| Formula | Space group | Functional | Result |
|---|---|---|---|
| Be-Zn compound Be₅Zn | F-43m, No. 216 | r2SCAN | electronic DOS in a window of about ±0.2 eV centered on the Fermi energy 0.107 states/eV per atom; free-carrier plasma energy averaged over all directions 5.119 eV; ⟨ρλ⟩ (orientational average) 17.96 10⁻¹⁶ Ω m² |
| Ta3NbW2C3 | P3m1 | HISS | electronic DOS in a window of about ±0.2 eV centered on the Fermi energy 0.252 states/eV per atom |